{"formula": "trigonal CdZn2Se3(10-10) surface", "sg": "P31m", "case": "18.4 Å film", "xc": "hybrid DFT (HSE06)", "ionization potential [eV]": 6.20}
{"formula": "Cs2NaFeBr6", "sg": "I4/mmm", "case": "Ra substituting for Cs, 1 in 6", "xc": "MS-B86bl", "remark": "not the ground state", "net spin magnetic moment per cell [μ_B]": 14, "maximum spin magnetic moment on a single atom [μ_B]": 3.918}